Calculated properties

According to ωB97M(2)//PBE0-D3(BJ), the gas-phase reaction In(NEt2)3 + H2S → In(NEt2)2(SH) + HNEt2 (remark: not checked against measurements) has an enthalpy change of the reaction at 298 K of -84.3 kJ/mol. At the r²SCAN+rVV10//PBE0-D3(BJ) level, the gas-phase reaction SiH3N(C(CH3)(NCH3))(CH3) → SiH3N(C(CH3)(N))(CH3) + CH3 (remark: not checked against measurements) shows a molar reaction enthalpy at 298 K of 299.9 kJ/mol. At the RPBE//rev-vdW-DF2 level, the reaction SiH3OC(CH3)(CHC(CH3)(O))* → SiH2OC(CH3)(CHC(CH3)(O))* + H* on Ir(111) (remark: the barrier may be far too high, as the path may not begin at the reactant's lowest pose; it probably has a faster way to split; no saddle was found on the path; further bonds break past the saddle; the top lies below the separated reactants or products) shows an Ea,app along the proposed path (gas-phase reactant as reference) of 0.19 eV. At the r²SCAN+rVV10 level, a surface Si atom (bonded to 3 O, and to O of the adsorbate; 1.5 Å below the adsorbate-free surface's top heavy atom) beside reacted MeSO3H (split into CH3O3S (on Si) and H (on O)) on dried amorphous SiO2, with strained, exposed Si and 1.4 free OH per nm² (coverage 0.69 per nm²) (remark: one small patch, and a learned potential made the glass; the surface is metastable, as it has a lower form; other products may be lower) shows a d_min(Si–O) of 1.60 angstrom, a largest bond length d(Si–O) of 1.62 angstrom and an interatomic distance of the Si-O bond (substrate to adsorbate) of 1.67 angstrom. At the r²SCAN-D4//PBE0-D3(BJ) level, the gas-phase reaction Zn(C2H5)F → ZnF + C2H5 (remark: not checked against measurements) shows a molar reaction enthalpy at 298 K of 273.0 kJ/mol. At the ωB97M-V//r²SCAN+rVV10 level, SiMe3(NHSiMe3) adsorbed on 4H-SiC(0001), with one H on each top Si atom (coverage 0.64 per nm², intact) (remark: not checked against measurements) shows an adsorption energy, negative when adsorption is favourable of -0.51 eV. According to ωB97M-V/C-PCM//B3LYP-D4, the aqueous cleavage of the Si-O bond of Si(CH3)3-OSi(OH)3 (a cluster model of a silylated oxide or low-k film) by HF (3 further explicit waters, etchant at 1 mol/L, associative path) (remark: this method missed its lab check; in ωB97M-V/SMD it lies below a neighboring minimum, so is no barrier from that side) has a Gibbs energy change at 25 °C on going from the separated reactants to transition state 1 (Si-F formation accompanied by 2 H transfers) of 117.7 kJ/mol and a free energy of the second transition state (Si–O bond breaking and 2 hydrogen transfers) with respect to the isolated reactants at 25 °C of 116.9 kJ/mol. At the r²SCAN+rVV10 level, ZrCp(NMe2)3 adsorbed on β-Si3N4(0001) with 6.0 OH and 6.0 NH per nm² (molecularly adsorbed at 0.67 per nm²) (remark: the surface is metastable, as it has a lower form; at best metastable, as a reacted form is lower in r2SCAN+rVV10) shows a sum of the net atomic Bader charges over the adsorbate of 0.04 e and an adsorbate-induced shift of the vacuum level of -0.54 eV. According to rev-vdW-DF2, the reaction H2* → 2 H* on Ru(0001) precovered with 1.9 PhEt per nm² (1.59 nm² cell, PhEt: ethylbenzene) (remark: not checked against measurements; an adsorbed state may be short-lived) has a reaction energy relative to isolated adsorbed species, without coadsorbate interactions of -0.66 eV. At the r²SCAN+rVV10 level, (0001)-oriented wurtzite AlN between short-circuited carbon-terminated TaC(111) electrodes (8 cation planes thick, rock-salt TaC strained to fit the film, abrupt single-domain model, at the interface that the polarization points away from) (remark: not checked against measurements) shows an areal density of N(film)–C(electrode) contacts of 12.0 per nm², a shortest N(film)–C(electrode) distance of 1.47 angstrom and a mean separation of film N and electrode C atoms in contact across the interface of 1.47 angstrom. According to r²SCAN+rVV10 with spin–orbit coupling, a vacancy of W beside O on Se's site in free-standing monolayer 2H-WSe2 (remark: such values missed their lab check) has a (2-/1-) double acceptor level above the valence band of 1.58 eV, a (2-/1-) double acceptor level below the conduction band of -0.17 eV and a CTL (-1/-2) w.r.t. vacuum of -3.51 eV. According to one-shot HSE06 on r²SCAN+rVV10 orbitals and geometries, an unsupported (100) nanosheet comprising 8 cationic layers of t-HfO2 (P42/nmc) (nitrogen incorporated at both surfaces, 1 × (2 N replacing 3 O) per side in each 37 Å² surface cell, axes of the 3.6 × 3.6 × 5.2 Å cell) (remark: not checked against measurements; it may have no barrier to the lower form; only metastable; the k-mesh can miss a band edge) has an Eea relative to the bulk conduction-band edge (mean of both sides) of 0.81 eV. At the transition-state theory on optB88-vdW//r²SCAN+rVV10 level, the reaction MoCl5 → MoCl5* (between the inhibitors) at a full inhibitor layer of hexanethiol (bound by HexSH → C6H13S* + ½ H2; 6.1 per nm²), less one molecule per cell, on bare W(110) slab (1.48 nm² supercell, gas pressure 10 Pa) (remark: not checked against measurements; each molecule is taken to wait as the bound ion; from a constrained structure, not a true saddle; the inhibitors move aside, over an unknown barrier; the reference layer relaxed to a lower form; the top may be a constrained point on the way into the layer; with estimated vibrations) shows a log10(k_−1/s⁻¹) for the reverse step at 400 °C of -8.3 and a log10 γ (γ = reaction probability per collision) at 400 °C of -2.9. At the r²SCAN + T-matrix and Boltzmann transport level, interstitial N in C in Fd-3m (charge +1, no free-carrier scattering) (remark: this method missed its lab check on dopants that give free carriers) shows a threshold defect concentration (10% decrease in lattice thermal conductivity κ_lat, 300 K) of 1e+18 cm⁻³ and a threshold defect concentration (50% decrease in lattice thermal conductivity κ_lat, 300 K) of 1.5e+19 cm⁻³. At the ωB97M-V/SMD//B3LYP-D4 with no outer waters level, the aqueous equilibrium [Sb(OH)3] + NH3 ⇌ [Sb(NH3)(OH)3] (remark: not checked against measurements, and ωB97M-V/SMD's mean absolute error on binding constants is 8.1 log units) shows a log K value for the reaction at 25 °C of -2.3 and a ΔrG° at 25 °C of 12.8 kJ/mol. At the r2SCAN level, Ru_Cu at the ESF on the (111) plane in copper in No. 225 shows a Bader charge on Ru at the site closest to the fault plane of -0.24 e, a nearest-neighbour distance of Ru at the site closest to the fault plane of 2.552 angstrom, a Bader charge on Ru in the bulk-like region far from the fault of -0.24 e, a distance between Ru and its closest neighboring atom, far from the fault of 2.555 angstrom and a relaxation volume far from the fault of 3.0 Å3. At the harmonic transition-state theory on RPBE//rev-vdW-DF2 level, the surface step HCHO(ads) → CH2(ads) + O(ads) on CsCl-structured RuSi(110) with mixed Ru/Si termination shows a log10 of the rate constant of the forward reaction in s⁻¹ at 200 °C of 2.0, a log10 of the rate constant of the forward reaction in s⁻¹ at 300 °C of 3.9, a log10 of the rate constant of the forward reaction in s⁻¹ at 400 °C of 5.3, a lg(k_rev/s⁻¹) at 300 °C, site-normalised, unit coverages of 4.1 and a reactive sticking coefficient at 300 °C (log10) of -10.9. According to B3LYP-D4/C-PCM with no outer waters, [VF2(H2O)4] in water (octahedral structure, 2S + 1 = 4) has a highest normal-mode frequency (harmonic) of 3830 1/cm. At the LAK level, Nb3B3C in Cmcm (r2SCAN structure, axes c < a < b) shows a G/A (ballistic) across (001) of 0.511 ×10¹⁵ S/m², a G/A (ballistic) across (100) of 0.544 ×10¹⁵ S/m², a G/A (ballistic) across (010) of 0.213 ×10¹⁵ S/m², a G/A (ballistic) across (110) of 0.541 ×10¹⁵ S/m², a G/A (ballistic) across (101) of 0.508 ×10¹⁵ S/m² and a G/A (ballistic) across (011) of 0.510 ×10¹⁵ S/m². At the ωB97M-V//ωB97X-D3(BJ) level, the gas-phase dissociation Ti(OMe)3(SMe)⁺ → Ti(OMe)3 + SMe⁺ (remark: not checked against measurements) shows a ΔE_diss(0 K) of 4.13 eV. According to r2SCAN, a Zn atom (bonded to 4 O; 2.53 Å from the defect) at interstitial H (charge +1; as a hydroxyl; nearest metals Zn at 2.5 Å, Zn at 2.5 Å, In at 2.6 Å, Zn at 2.7 Å and Ga at 3.1 Å) in amorphous InGaZnO4 (remark: such values missed their lab check; a learned potential made the glass; includes a lasting rearrangement of the glass; the sign means little, as η is near 1) has a ⁶⁷Zn NMR quadrupolar coupling parameter C_Q of -28.4 MHz and an electric field gradient asymmetry parameter of 0.92. At the DD-RSH-CAM level, substitutional Sn on the As site (Sn_As) in CuAu-ordered Ga0.5Al0.5As (alloy with an ordered atomic arrangement) (remark: a lower state may be missing; this method missed its lab check on levels) shows a zero-phonon line (ZPL) for electron capture at q = 0 of 1.42 eV, a reorganisation energy λ for electron capture by a centre of charge 0 of 0.24 eV, a ⟨ħω⟩ (e⁻ capture, initial q = 0) of 29 meV, a HR factor S, lower limit (e⁻ capture, charge state 0) of 8.4, a classical electron capture barrier for charge state 0 of 1.45 eV and a PL peak position for radiative electron capture by the 0 charge state of 1.18 eV. According to HSE06, amorphous indium germanium oxide with In:Ge = 5:1 (remark: a learned potential made the glass; not checked against measurements) has an average effective mass of electrons of 0.232 mₑ. According to transition-state theory on r²SCAN+rVV10, the etch step (*Si)GeI3 + HCl(g) → *SiH + GeI3Cl(g) (HCl breaking the last Ge-Si back bond) on mono-H-terminated Si(111), one H per top-layer Si (cell area 1.15 nm²) (remark: this method missed its lab check on barriers; a lower path may exist) has a base-10 logarithm of the forward rate per unoccupied site in s⁻¹, from the gas at 1 Torr, 25 °C of -33.4, a base-10 logarithm of the forward rate per unoccupied site in s⁻¹, from the gas at 1 Torr, 250 °C of -17.8, a base-10 logarithm of the forward rate per unoccupied site in s⁻¹, from the gas at 1 Torr, 600 °C of -9.3, a log10 of the unimolecular rate constant in s⁻¹ at 25 °C, adsorbed state to transition state of -27.9 and a log10 of the unimolecular rate constant in s⁻¹ at 250 °C, adsorbed state to transition state of -10.8.